At the DFT (PBEsol) level, Hf₃InB [Pm3̄m] shows a room-temperature resistivity of 45.9 μΩ cm.
According to r2SCAN meta-GGA, SrNi2Ge2 [I4/mmm] has a magnetic moment per atom of 0.00 μ_B/atom.
According to the Wannier-Mott model (on r2SCAN's masses and permittivity), CuGa₂Te₃I [Cm] has a Wannier-Mott exciton radius of 24.6 Å and a Wannier–Mott exciton Rydberg energy Ry* of 0.033 eV.
At the DFT (PBEsol) level, Ru₃Rh₃Ge₈ [C2] shows a magnetic moment per atom of 0.00 μ_B/atom.
At the a calculation of effective masses (r2SCAN on HSE06's structure, without spin-orbit coupling) level, ordered Ba₀.₅Ca₀.₅SnO₃ [Pmc2₁] shows a mean hole effective mass mh* of 2.66 mₑ, a conduction-band density of states effective mass of 0.37 mₑ, an electron effective mass in the lightest direction of 0.34 mₑ, a heaviest principal electron mass of 0.41 mₑ, a vertical energy gap from the conduction band edge to the next band up of 2.96 eV and a density of states effective mass of holes mdh of 4.61 mₑ.
At the an independent-particle absorption spectrum (r2SCAN, shifted to HSE06's gap) level, Ti2Ir2ZnSn2 [P-4m2] shows an independent-particle electronic dielectric constant of 20.37, an IPA birefringence Δn(0) in the static limit of 0.124, a long-wavelength refractive index (IPA) of 4.51, a polarization anisotropy of the absorption onset of 0.09 eV and a calculated optical absorption edge minus bandgap of 0.87 eV.
According to vdW-DF-cx, Bi₄Re₂O₁₃ [P2₁] has a V/N of 15.7 Å³/atom.
At the DFT (PBEsol) level, RhAuBi₄ [P4/mmm] shows a room-temperature resistivity of 12.4 μΩ cm.
At the r2SCAN meta-GGA level, TcAlGe [C2/m] shows a V/N of 14.2 Å³/atom.
According to a learned potential, which relaxed it where DFT didn't, LuTiN₂ [R3̄m] has a V (MLIP-relaxed) of 11.13 Å³/atom, a MLIP formation energy of the MLIP-relaxed structure of -1.823 eV/atom and an energy above hull (E_hull) from relaxation with only a machine learning interatomic potential of 98 meV per atom.
According to r2SCAN meta-GGA, KAu₃S₂ [P3̄m1] has a density ρ of 7.10 g cm⁻³, an energy above the convex hull of competing phases of 16 meV per atom and an energy of cohesion of 3.33 eV/atom.
At the r2SCAN meta-GGA level, Li₃SrAlTe₄ [P4̄3m] shows a calculated Kane energy EP of the lowest direct interband transition of 0.00 eV.
According to r2SCAN meta-GGA, orthorhombic Ti₃Sn has a maximum magnetic moment on an individual atom of 0.76 μ_B, a μ0M of 0.00 T, an unsigned degree of spin polarisation at EF of 0.0 % and an energy of the lowest non-ferromagnetic order relative to the ferromagnetic state of -11 meV per magnetic atom.
At the r2SCAN meta-GGA level, cesium tetrafluoroaluminate (CsAlF₄) [P6̄2m] shows a density ρ of 4.07 g cm⁻³, an energy above the convex hull of competing phases of -15 meV per atom and an energy of cohesion of 4.95 eV/atom.
At the r2SCAN meta-GGA level, LiRu₃Al₄ [Pmmm] shows a heat of formation of -0.64 eV/atom.
At the r2SCAN meta-GGA level, CrSiB [Cmcm] shows a maximum magnetic moment on an individual atom of 0.51 μ_B, a μ0M of 0.00 T, an unsigned degree of spin polarisation at EF of 0.0 % and an energy of the lowest non-ferromagnetic order relative to the ferromagnetic state of -17 meV per magnetic atom.
At the HSE06 hybrid DFT level, LaBrCl₂ [P2₁/m] shows a calculated bandgap energy of 5.15 eV.
According to r2SCAN+rVV10, Lu4PbC2Sb [Pmma] has a calculated bandgap energy of 0.00 eV.
At the r2SCAN meta-GGA level, LiTaMoO6 [P31c] shows a density ρ of 6.44 g cm⁻³ and an energy of cohesion of 6.09 eV/atom.
According to phonons alone in PBEsol, at 300 K, Zr₃CS₂ [R3̄m] has an electron mean free path at 300 K of 19.1 nm.
At the r2SCAN meta-GGA level, NaMgF3 [Cmcm] shows a magnetic moment per atom of 0.00 μ_B/atom.
At the DFT (PBEsol) level, Ga₆S₇ [P3m1] shows a density ρ of 3.82 g cm⁻³.
According to G₀W₀@r2SCAN, LiBeAs [P4/nmm] has a minimum direct band gap Eg (G0W0 on r2SCAN) of 2.36 eV and a direct QP gap minus fundamental QP gap (G_0W_0 from r2SCAN) of 0.29 eV.
According to r2SCAN meta-GGA, brannerite-type cadmium metavanadate has a density ρ of 4.80 g cm⁻³, an energy above the convex hull of competing phases of -12 meV per atom and an energy of cohesion of 5.35 eV/atom. Experiment gives it a density of 4280 kg/m³, or 4.28 g/cm³.